formula & symmetry & functional & remark & net magnetic moment μ [μB/atom] \\
\hline
Cu$_2$InAlSe$_2$S$_2$ & C2, monoclinic & DFT (r2SCAN) & - & 0.00 \\
Tl$_2$VO$_3$ & Cmc2$_1$, orthorhombic & r²SCAN+U & the magnetic order is undecided & 0.08 \\
AcMg$_4$Pd$_2$ & P4$_2$/mnm, tetragonal & DFT (r2SCAN) & - & 0.00 \\
SrAl12 & I4/mmm & DFT (r2SCAN) & - & 0.00 \\
NaTl-type LiGa & - & r²SCAN+rVV10 & - & 0.00 \\
BaBi$_3$Fe$_3$TiO$_{12}$ & P1, triclinic & DFT (r2SCAN) & - & 0.00 \\
Mg$_{14}$CdAl & P$\bar{6}$m2, hexagonal & DFT (r2SCAN) & - & 0.00 \\
Rh$_4$Si$_5$ & P2$_1$/m, monoclinic & revTPSS & - & 0.00 \\
Sr$_2$CrWO$_6$ & C2/m, monoclinic & r²SCAN+U & - & 0.00 \\
ScPtZn & Cmcm, orthorhombic & r²SCAN+rVV10 & - & 0.00 \\
Sc$_2$MoO$_6$ & P4$_2$/mnm, tetragonal & r²SCAN+rVV10 & - & 0.00 \\
stannite Cu$_2$ZnSiTe$_4$ & - & DFT (r2SCAN) & - & 0.00 \\
LaGaSi & I41md & r²SCAN+rVV10 & - & 0.00 \\
Ti$_7$RuV$_{16}$O$_{32}$ & I$\bar{4}$2m, tetragonal & r²SCAN+U & the magnetic order is undecided & 0.00 \\
ordered HgTe0.25Se0.25S0.5 & I-42m, No. 121 & HSEsol & - & 0.00 \\
LaSc$_{17}$Ir$_6$O$_{36}$ & P1, triclinic & r²SCANh & - & 0.00 \\
V$_4$Ni$_2$P$_3$ & Amm2, orthorhombic & DFT (r2SCAN) & - & 0.00 \\
CaZn31O16S16 & C2 & r²SCANh & - & 0.00 \\
KGdCuO$_3$ & P2$_1$/m, monoclinic & r²SCAN+U+rVV10 & - & 0.00 \\
BaSrAs$_3$ & Pnna, orthorhombic & r²SCAN+rVV10 & - & 0.00 \\
Al$_2$Se$_3$ & P$\bar{3}$m1, trigonal & r²SCAN+rVV10 & - & 0.00 \\
LiNi$_6$Ga$_6$ & P6/mmm, hexagonal & DFT (r2SCAN) & - & 0.00 \\
Ta5Mo4Co & P4/mmm & DFT (r2SCAN) & the magnetic order is undecided & 0.12 \\
AgSc3N & Imma & DFT (r2SCAN) & - & 0.00 \\